Computed values

Calculations on monoclinic tungsten dioxide with HSE06+D3 yield a spin moment of W of 0.00 μB.

With r2SCAN-L, we obtain for orthorhombic WTe₂ (tungsten telluride) in Pmn2₁, No. 31 a spin moment of W of 0.00 μB.